Crystal  Space group  Theory  Remark  E_f [eV atom⁻¹]
Hg5Se3Te2  Imm2  LDA  doubtful: it includes the strain energy of another functional's geometry  -0.16